Computed values

WMo3Se8 (P-6m2) was studied in r2SCAN, where its fixed-lattice dE_CBM/dT at 300 K equals -0.17 meV/K, its fixed-lattice zero-point renormalisation of the conduction band edge equals -26 meV and its CBM renormalization at 300 K without thermal expansion equals -60 meV. Within r2SCAN, cubic AlIn$_3$As$_4$ (P-43m) is found to have a fixed-lattice dE_CBM/dT at 300 K of -0.09 meV/K, a fixed-lattice zero-point renormalisation of the conduction band edge of -11 meV and a CBM renormalization at 300 K without thermal expansion of -32 meV. Within r2SCAN, MgBe2Se3 (Cc) is found to have a fixed-lattice dE_CBM/dT at 300 K of -0.17 meV/K, a fixed-lattice zero-point renormalisation of the conduction band edge of -68 meV and a CBM renormalization at 300 K without thermal expansion of -95 meV. Within r2SCAN, chalcopyrite ZnGeAs2 (I-42d) is found to have a fixed-lattice dE_CBM/dT at 300 K of -0.10 meV/K, a fixed-lattice zero-point renormalisation of the conduction band edge of -12 meV and a CBM renormalization at 300 K without thermal expansion of -35 meV. Within r2SCAN, half-Heusler RhTiSb is found to have a fixed-lattice dE_CBM/dT at 300 K of -0.08 meV/K, a fixed-lattice zero-point renormalisation of the conduction band edge of -16 meV and a CBM renormalization at 300 K without thermal expansion of -31 meV. pirquitasite (AZTS) (I-4) was studied in r2SCAN, where its fixed-lattice dE_CBM/dT at 300 K equals -0.15 meV/K, its fixed-lattice zero-point renormalisation of the conduction band edge equals -36 meV and its CBM renormalization at 300 K without thermal expansion equals -64 meV. alpha-tellurium(IV) oxide was studied in r2SCAN, where its fixed-lattice dE_CBM/dT at 300 K equals -0.38 meV/K, its fixed-lattice zero-point renormalisation of the conduction band edge equals -183 meV and its CBM renormalization at 300 K without thermal expansion equals -255 meV. Ag2ZnSiS4 (Pc) was studied in r2SCAN, where its fixed-lattice dE_CBM/dT at 300 K equals -0.18 meV/K, its fixed-lattice zero-point renormalisation of the conduction band edge equals -49 meV and its CBM renormalization at 300 K without thermal expansion equals -84 meV. monoclinic Al$_2$Sr$_3$As$_4$ (C2/c) was studied in r2SCAN, where its fixed-lattice dE_VBM/dT at 300 K equals 0.10 meV/K, its fixed-lattice zero-point renormalisation of the valence band edge equals 33 meV and its VB edge energy shift ΔE$_v$ at 300 K excluding lattice expansion equals 52 meV. Within r2SCAN, Sr2ScSbO6 (P21/c) is found to have a fixed-lattice dE_CBM/dT at 300 K of -0.35 meV/K, a fixed-lattice zero-point renormalisation of the conduction band edge of -265 meV and a CBM renormalization at 300 K without thermal expansion of -319 meV. Within r2SCAN, orthorhombic Zr$_3$O$_3$N$_2$ (Cmcm) is found to have a fixed-lattice dE_CBM/dT at 300 K of -0.11 meV/K, a fixed-lattice zero-point renormalisation of the conduction band edge of -174 meV and a CBM renormalization at 300 K without thermal expansion of -188 meV. MgCN2 (R-3m) was studied in r2SCAN, where its fixed-lattice dE_CBM/dT at 300 K equals -0.32 meV/K, its fixed-lattice zero-point renormalisation of the conduction band edge equals -298 meV and its CBM renormalization at 300 K without thermal expansion equals -342 meV. Within r2SCAN, Zn3MoN4 (Pmn21) is found to have a fixed-lattice dE_VBM/dT at 300 K of 0.19 meV/K, a fixed-lattice zero-point renormalisation of the valence band edge of 112 meV and a VB edge energy shift ΔE$_v$ at 300 K excluding lattice expansion of 146 meV. Within r2SCAN, orthorhombic In$_4$AsP$_3$ (Amm2) is found to have a fixed-lattice dE_VBM/dT at 300 K of 0.13 meV/K, a fixed-lattice zero-point renormalisation of the valence band edge of 22 meV and a VB edge energy shift ΔE$_v$ at 300 K excluding lattice expansion of 51 meV. rhombohedral AlGa$_3$O$_6$ (R-3) was studied in r2SCAN, where its fixed-lattice dE_VBM/dT at 300 K equals 0.35 meV/K, its fixed-lattice zero-point renormalisation of the valence band edge equals 331 meV and its VB edge energy shift ΔE$_v$ at 300 K excluding lattice expansion equals 380 meV. Within r2SCAN, monoclinic MgKBr$_2$Cl (P2$_1$/m) is found to have a fixed-lattice dE_VBM/dT at 300 K of 1.03 meV/K, a fixed-lattice zero-point renormalisation of the valence band edge of 297 meV and a VB edge energy shift ΔE$_v$ at 300 K excluding lattice expansion of 516 meV. monoclinic hafnium zirconate (P2$_1$) was studied in r2SCAN, where its fixed-lattice dE_CBM/dT at 300 K equals -0.33 meV/K, its fixed-lattice zero-point renormalisation of the conduction band edge equals -269 meV and its CBM renormalization at 300 K without thermal expansion equals -319 meV. monoclinic Zn$_2$MgTe$_3$ (Cc) was studied in r2SCAN, where its fixed-lattice dE_CBM/dT at 300 K equals -0.23 meV/K, its fixed-lattice zero-point renormalisation of the conduction band edge equals -26 meV and its CBM renormalization at 300 K without thermal expansion equals -83 meV. tetragonal ZrP$_2$S$_6$ (P4$_2$/m) was studied in r2SCAN, where its fixed-lattice dE_VBM/dT at 300 K equals 0.26 meV/K, its fixed-lattice zero-point renormalisation of the valence band edge equals 74 meV and its VB edge energy shift ΔE$_v$ at 300 K excluding lattice expansion equals 123 meV. Within r2SCAN, scheelite-type strontium molybdate(VI) is found to have a fixed-lattice dE_CBM/dT at 300 K of -0.55 meV/K, a fixed-lattice zero-point renormalisation of the conduction band edge of -331 meV and a CBM renormalization at 300 K without thermal expansion of -423 meV. Within r2SCAN, dolomite calcium magnesium dicarbonate is found to have a fixed-lattice dE_CBM/dT at 300 K of -0.57 meV/K, a fixed-lattice zero-point renormalisation of the conduction band edge of -497 meV and a CBM renormalization at 300 K without thermal expansion of -587 meV. Ba3(BO3)As (P63/mmc) was studied in r2SCAN, where its fixed-lattice dE_VBM/dT at 300 K equals 0.25 meV/K, its fixed-lattice zero-point renormalisation of the valence band edge equals 96 meV and its VB edge energy shift ΔE$_v$ at 300 K excluding lattice expansion equals 145 meV. tetragonal Hf$_2$ON$_2$ (I4/mmm) was studied in r2SCAN, where its fixed-lattice dE_CBM/dT at 300 K equals -0.10 meV/K, its fixed-lattice zero-point renormalisation of the conduction band edge equals -103 meV and its CBM renormalization at 300 K without thermal expansion equals -116 meV. Within r2SCAN, tetragonal calcium wolframate (I4$_1$/a) is found to have a fixed-lattice dE_VBM/dT at 300 K of 0.49 meV/K, a fixed-lattice zero-point renormalisation of the valence band edge of 306 meV and a VB edge energy shift ΔE$_v$ at 300 K excluding lattice expansion of 386 meV. Within r2SCAN, B1 strontium monoxide is found to have a fixed-lattice dE_CBM/dT at 300 K of -0.06 meV/K, a fixed-lattice zero-point renormalisation of the conduction band edge of -124 meV and a CBM renormalization at 300 K without thermal expansion of -125 meV. pyrochlore scandium pyrosilicate (Fd-3m) was studied in r2SCAN, where its fixed-lattice dE_CBM/dT at 300 K equals -0.57 meV/K, its fixed-lattice zero-point renormalisation of the conduction band edge equals -446 meV and its CBM renormalization at 300 K without thermal expansion equals -533 meV. Within r2SCAN, monoclinic diindium trisulfide (Cc) is found to have a fixed-lattice dE_CBM/dT at 300 K of -0.36 meV/K, a fixed-lattice zero-point renormalisation of the conduction band edge of -58 meV and a CBM renormalization at 300 K without thermal expansion of -138 meV. monoclinic dysprosium sesquioxide (C2/m) was studied in r2SCAN, where its fixed-lattice dE_VBM/dT at 300 K equals 0.39 meV/K, its fixed-lattice zero-point renormalisation of the valence band edge equals 270 meV and its VB edge energy shift ΔE$_v$ at 300 K excluding lattice expansion equals 330 meV. Within r2SCAN, PrCdSbO (P4/nmm) is found to have a fixed-lattice dE_CBM/dT at 300 K of -0.23 meV/K, a fixed-lattice zero-point renormalisation of the conduction band edge of -45 meV and a CBM renormalization at 300 K without thermal expansion of -98 meV. Within r2SCAN, monoclinic Al$_7$BN$_8$ (Cm) is found to have a fixed-lattice dE_VBM/dT at 300 K of 0.18 meV/K, a fixed-lattice zero-point renormalisation of the valence band edge of 226 meV and a VB edge energy shift ΔE$_v$ at 300 K excluding lattice expansion of 249 meV. Within r2SCAN, MgZn3Se4 (P-43m) is found to have a fixed-lattice dE_CBM/dT at 300 K of -0.20 meV/K, a fixed-lattice zero-point renormalisation of the conduction band edge of -31 meV and a CBM renormalization at 300 K without thermal expansion of -76 meV. Within r2SCAN, orthorhombic Cd$_2$SiAs$_4$ (Pnma) is found to have a fixed-lattice dE_CBM/dT at 300 K of -0.24 meV/K, a fixed-lattice zero-point renormalisation of the conduction band edge of -31 meV and a CBM renormalization at 300 K without thermal expansion of -85 meV.